Q: What does PBEsol on HSE06 geometries give for F on O's site next to F on O's site in HfO2 (Pca21) (charge -1, spin 1/2, on the O site with 3 Hf at a mean 2.10 Å and the O site with 4 Hf at a mean 2.18 Å, about C1 symmetry, nucleus: Hf with 5 O at 2.10 to 2.21 Å and 2 F at 2.12 to 2.20 Å, 3.44 Å from the atom with the most spin) (remark: hardly checked against measurements for such a metal; this charge is never the stable one; the electron may be partly the host's own; the orbital term is left out, and may be large; the isotropic part lacks core polarization)?
A: The ¹⁷⁷Hf Fermi contact hyperfine interaction is 32.4 MHz and the ¹⁷⁷Hf dipolar HFC A_dip (A∥ = A_iso + 2A_dip) is -3.71 MHz.